Calculated properties

Formula & Symmetry & Case & Method & Remark & Result \\
\hline
bare Ru(0001) & - & one impact of a neutral 25 eV H atom, incident along the normal, on a line that passes 0.77 Å from Ru at the top and 1.30 Å from Ru 2.0 Å below the top, slab at 0 K & r2SCAN molecular dynamics & not checked against measurements; one trajectory, not a mean; leaves out the loss to the electrons, which may be larger & kinetic energy of the reflected hydrogen atom 23.89 eV; E_f/Ei of the scattered H 95.6 %; θ_out of reflected H w.r.t. the surface normal 20 deg; θ_scat of reflected H (measured from the incident direction) 160 deg \\
step in which adsorbed Al(CH3)3Cl and adsorbed RuCl(CO)3 react to give adsorbed Ru(CH3)Cl(CO)3 and adsorbed Al(CH3)2Cl on Al/Ru-terminated RuAl(110) & - & - & RPBE//rev-vdW-DF2 & the barrier may be far too high, as the path may not begin at the reactant's lowest pose; only an estimate, as no saddle converged & E_act vs. separately adsorbed reactants 0.71 eV \\
quartz (SiO2) & P3_221 & Cd incorporated on the Si sublattice (Cd_Si), charge +2, spin 2, about C2 symmetry, nucleus: Si with 4 O at 1.60 to 1.63 Å, 3.44 Å from the atom with the most spin, mean of 2 alike & HSE06 & a lower, rearranged state exists; the ground state is unsure & spin density integrated over the atom's Voronoi cell -0.001 electrons; p contribution to the site's PAW-sphere spin magnetisation -0.001 electrons; d-projected spin magnetization within the atom's PAW sphere 0.001 electrons \\
silicon-rich amorphous SiN:H containing 13 at.% hydrogen (modeled as Si52N56H16) & - & one NH3 molecule, at rest in the deepest energy well of a single cell, centered 2.41 Å from the closest atom of the undisturbed matrix, with a closest H–H contact of 2.11 Å & r2SCAN+rVV10 & the glass is a bond-switching model; for the intact gas, which may also react with the glass & highest harmonic frequency of the guest (host atoms fixed) 3560 1/cm; 2nd highest harmonic frequency from the guest-only partial Hessian 3530 1/cm; 3rd largest harmonic wavenumber of the guest species with the host immobilized 3410 1/cm; 4th highest harmonic vibrational wavenumber of the guest in the rigid glass 1630 1/cm; 5th highest harmonic vibrational wavenumber of the guest in the rigid glass 1610 1/cm; 6th highest harmonic vibrational wavenumber of the guest in the rigid glass 1070 1/cm \\
HfO2/SiO2/strained-Si0.5Ge0.5(001) stack (Si in-plane lattice parameter) & - & mean line of the regular O atoms inside the amorphous SiO2 on the channel's upper face in a stack & PBEsol on HSE06 geometries & one small model of the interface; the alloy is an ordered stand-in & σ of the initial-state O 1s core-level shifts over atoms 0.16 eV \\
P-doped GaAs (F-43m, 6.25% of As sites substituted, 1.4×10²¹ cm⁻³) & - & neutral dopants on a regular lattice, r2SCAN cell of the dopant-free crystal, SOC off & TASK on r2SCAN geometries & the same calculation in HSE06 missed its lab check & calculated energy gap change due to doping, between the band edges of host character 0.036 eV \\
GaAs & - & Ir interstitial defect (Ir_i), charge +2, spin 1/2, about Cs symmetry, nucleus: As with 1 Ir at 2.42 Å and 3 Ga at 2.47 to 2.51 Å, 2.42 Å from the atom with the most spin, mean of 2 alike & DD-PBE0 on HSE06 geometries & - & CQ(⁷⁵As) 54.8 MHz; spin density integrated over the atom's Voronoi cell 0.048 electrons \\
bare β-Si3N4(0001) & - & Si atom (in C4H9Si; bonded to 4 C) of reacted SiMe4 (split into C4H9Si (on Si) and 3 × H (on N)), coverage 0.67 per nm² & HSE06 ΔSCF on r2SCAN+rVV10 geometries & its lab check passed, but had no case like this; the surface is metastable, as it has a lower form; other products may be lower & Si 2p3/2 core ionization energy (relative to the vacuum level of the surface with no adsorbate, calibrated using one experimental peak) 106.19 eV; ΔBE(Si 2p3/2) vs. the substrate peak -0.62 eV \\
the second transition state in the aqueous cleavage of the Hf-O bond of Hf(OH)F2-OHf(OH)3 (a cluster model of HfO2) by HF2⁻ & - & 3 further explicit waters, etchant at 1 mol/L, a path on which the metal first binds the new group; at this point: Hf-F forms and H transfer & ωB97M-V/SMD//B3LYP-D4 & - & Hf-O Wiberg bond order (bond to the leaving group) 0.50; q_IAO(central Hf) 1.84 e; IAO-derived partial atomic charge on the O being displaced -0.82 e; Hf-F Wiberg bond order (forming bond) 0.10 \\
gas-phase dissociative ionization e⁻ + Si(OH)(OMe)3 → Si(OMe)3⁺ + OH + 2 e⁻ & - & - & CCSD(T)//ωB97X-D3(BJ) & not checked against measurements & thermodynamic threshold energy at 0 K 11.97 eV \\
amorphous InGaO_x (In/Ga = 2/1) & - & In atom (bonded to 5 O; 3.79 Å from the defect) at interstitial H (charge -1; as H on metal; nearest metals Ga at 1.6 Å, In at 2.1 Å, Ga at 3.0 Å, Ga at 3.1 Å and Ga at 3.4 Å) & HSE06 on r2SCAN geometries & such values missed their lab check, which had only other elements; a learned potential made the glass; usually not the lowest form at this charge; the sign means little, as η is near 1 & quadrupole coupling constant C_Q of ¹¹⁵In -347 MHz \\
InN (P63mc) with C on 1.39% of the In sites (4.5×10²⁰ cm⁻³) & - & periodic array of neutral dopants, at the undoped r2SCAN lattice, site symmetry m, no spin-orbit coupling & LAK on r2SCAN geometries & the same calculation in HSE06 missed its lab check & calculated host band gap change from the same number of free electrons alone (jellium countercharge, no dopant atoms) -0.009 eV; shift of the absorption edge to higher energy in the dopant-free host with the same number of extra electrons in jellium 1.274 eV; Drude effective mass of the pure host with as many conduction electrons on a homogeneous positive background 0.325 mₑ; Drude plasma frequency of the pristine host with the same electron concentration and a uniform compensating background 1.37 eV \\
low-density a-InGaZnO4 (ρ = 5.24 g/cm³) & - & In atom (bonded to 5 O; 2.67 Å from the defect) at interstitial H (charge -1; as a hydroxyl; nearest metals Zn at 2.6 Å, In at 2.7 Å, Ga at 3.4 Å, Ga at 3.5 Å and Zn at 3.6 Å) & LAK on r2SCAN geometries & such values missed their lab check, which had only other elements; a learned potential made the glass; metals trap two of the electrons, and in HSE06 such forms are almost never as stable as charge +1; includes a lasting rearrangement of the glass & quadrupole coupling constant C_Q of ¹¹⁵In 275 MHz \\
MoN & Pnma & C interstitial defect (C_i), energetically preferred kick-out site, C on the N site with the N atom pushed off-lattice, C coordinated by 6 Mo & r2SCAN & - & partial charge on carbon from Bader analysis -1.37 e; carbon atomic volume V from Bader partitioning 9.2 Å^3 \\
oxygen vacancy near the a-La2O3/a-HfO2 interface & - & 2.3 Å into a-La2O3 from interface 1, 4 La neighbors (EF = E_VBM of a-La2O3, μ set by O2 molecules) & HSE06 & one site in one model; not checked against measurements & defect formation energy in charge state 0 5.90 eV; defect formation energy in charge state -1 9.97 eV \\
the reaction AlH(CH3)2* + CuI* → AlH(CH3)2I* + Cu* on Al/Cu-terminated θ-CuAl2(101) & - & - & harmonic transition-state theory on RPBE//rev-vdW-DF2 & a bond is so stretched that an adsorbate may be little more than its pieces & 300 °C reverse rate constant per site at unit coverages, log10(k/s⁻¹) 7.3 \\
monoclinic ZrO2 & P21/c & C on O's site next to Sr on Zr's site, charge +1, spin 1/2, on the O site with 3 Zr at a mean 2.09 Å, about C1 symmetry, nucleus: Zr with 7 O at 2.02 to 2.42 Å and 1 C at 2.77 Å, 2.77 Å from the atom with the most spin & HSE06 & this charge is never the stable one; the isotropic part is numerically unsure by about 3 MHz; the isotropic part lacks core polarization & ⁹¹Zr isotropic hyperfine coupling constant 6.02 MHz \\
H-terminated Si(100)-(2×1) with one H per dimer atom & - & reaction Si-H* + AlH3(NMe3) → Si-AlH2(NMe3)* + H2 (ligand exchange on a hydrogen-ended surface), 1.18 nm² supercell & transition-state theory on HSE06-D3(BJ)//r2SCAN+rVV10 & not checked against measurements & base-10 log of the elementary-step rate constant, in s⁻¹, from the adsorbed initial state at 100 °C -3.1; base-10 log of the elementary-step rate constant, in s⁻¹, from the adsorbed initial state at 200 °C 0.2; base-10 log of the elementary-step rate constant, in s⁻¹, from the adsorbed initial state at 300 °C 2.4; base-10 log of the elementary-step rate constant, in s⁻¹, from the adsorbed initial state at 400 °C 4.0 \\
Ge-Si bond oxidation in an aqueous medium with H2O2 as the oxidizing agent (SiGe represented by a GeH2(SiH3)-SiH3 cluster) & - & stepwise oxidative pathway, 1 M etchant, 6 added explicit waters & ωB97M-V/SMD//B3LYP-D4 & this method missed its lab check & Gibbs free energy of the reactant complex relative to the separated reactants at 25 °C 27.2 kJ/mol; Gibbs energy of activation Δ‡G for TS1 measured from the isolated reactants (formation of the Si-O bond, 25 °C) 96.7 kJ/mol; Gibbs free energy of the first intermediate (bond intact) relative to the separated reactants at 25 °C 90.8 kJ/mol; ΔG‡(TS2) with respect to the separated reactants for Ge–Si bond scission at 25 °C 124.8 kJ/mol; G_IM2 − ΣG(isolated reactants) at 25 °C (bond-cleaved intermediate with the vacated site unoccupied) 99.0 kJ/mol; Gibbs energy of the third transition state relative to the separated reactants (Ge-O forms, O-O breaks and H transfer, 25 °C) 124.8 kJ/mol \\
the reaction CoH(PF3)* → Co(PF3)* + H* on Co/Si-terminated CoSi2(110) & - & - & rev-vdW-DF2 & this method puts whole depositions too far uphill & reaction energy relative to isolated adsorbed species, without coadsorbate interactions -0.68 eV \\
HI(ads) on Pt(111) & - & - & r2SCAN+rVV10//rev-vdW-DF2 & the same calculation in rev-vdW-DF2 missed its lab check; some starts fell apart, so it may be short-lived & ΔE_ads (negative for stable adsorption) -0.88 eV \\
TaN & P-62m & I trapped at a vacancy of N, I next to 5 Ta and 6 N & r2SCAN & - & shortest iodine-tantalum distance 2.39 Å; shortest iodine-nitrogen distance 2.81 Å; off-center displacement of I from the vacancy at the nearest ideal N site 0.32 Å \\
C & Fd-3m & N–Ge complex (N_C–Ge_C), charge +1, atom: Ge with 3 C at 1.76 Å and 1 N at 1.79 Å, part of the defect & HSE06 ΔSCF on r2SCAN geometries & such values missed their lab check; one k-point can split like atoms by about 0.3 eV & Ge 2p core-level binding energy shift relative to substitutional Ge on the C site in charge state 0 1.79 eV \\
Σ = 5 (310) symmetric tilt boundary about [001] in fcc copper decorated with substitutional molybdenum & - & 1 Mo atom per 0.20 nm² of GB, loaded normal to the GB at 0 K, lateral dimensions fixed, 40-site bicrystal, minimum width 3.6 Å, GB spacing 12 Å, strain relative to the clean bicrystal length, tension positive & RPBE & - & normal stress at 0% elongation 0.1 GPa; normal stress at 3% elongation 4.3 GPa; normal stress at 6% elongation 7.8 GPa; normal stress at 9% elongation 10.8 GPa; normal stress at 12% elongation 13.0 GPa; normal stress at 15% elongation 14.7 GPa \\